DFT results

Within DFT-r2SCAN, Bi migration by the interstitial mechanism in Ta4N5 in I4/m (remark: not checked against measurements) is found to have an energy of the true interstitial above the lowest form, where it takes a host atom's site of 1.13 eV.
Within DFT-r2SCAN, Re hopping between interstitial positions in Pd2Si in P-62m (remark: not checked against measurements) is found to have an energy of the true interstitial above the lowest form, where it takes a host atom's site of 0.11 eV.